First-principles data

LuSBr (space group Pmmn)
functional: r2SCAN+rVV10
calculated direct band gap: 3.11 eV